DFT results

compound; space group; system; theory; remark; result
rhombohedral hafnium monochloride; R-3m; (0001) slab; DFT (r2SCAN); -; surface energy σ 0.03 J/m^2
cubic Zr7Te; Fm-3m; -; DFT (r2SCAN); -; atomic volume 22.6 Å3/atom
CaBPO5; P3121; -; hybrid DFT (HSE06); -; computed direct gap Eg^dir 7.38 eV
beta-silver telluride; P21/c; -; DFT (r2SCAN); -; "shear modulus 16 GPa; Young's modulus 43 GPa"
orthorhombic Hg2TeO5; Pna21; -; hybrid DFT (HSE06); -; "computed direct gap Eg^dir 1.86 eV; computed energy gap including spin-orbit interaction 1.85 eV"
rhombohedral Sn2Zr5C3; R-3m; (01-12) slab; DFT (r2SCAN); -; surface energy σ 1.69 J/m^2
tetragonal Pt4Pd3Mn; I4/mmm; -; DFT (r2SCAN); -; heat of formation -0.27 eV/atom
SrGaAs; P3m1; (11-20) surface; DFT (r2SCAN); on (11−20), next to Ga and Sr; "r2SCAN E_act for surface dissociation of NH3 (gas-phase initial state) 0.21 eV; dissociation barrier of adsorbed NH3 (r2SCAN) 1.00 eV; r2SCAN transition-state energy for NH3 dissociation 0.206 eV; EFS(NH3 dissociation, adjacent fragments, r²SCAN) -1.39 eV"
cubic RhScSb; F-43m; -; DFT (r2SCAN); -; atomic volume 20.7 Å3/atom
rhombohedral ordered SrSe0.5S0.5; R-3m; -; G0W0 with spin-orbit coupling; -; computed energy band gap 4.00 eV
tetragonal PtU8Sb8Te7; I4mm; -; r2SCAN+rVV10; -; "site magnetic moment (max.) 2.63 μ_B; magnetisation μ0M 0.37 T; magnitude of the spin polarization at the Fermi level 78 %; energy advantage of parallel spin alignment over the best alternative arrangement 5 meV per magnetic atom"
rhombohedral Co7Sc3B2; R-3m; -; DFT (r2SCAN); -; computed energy band gap 0.00 eV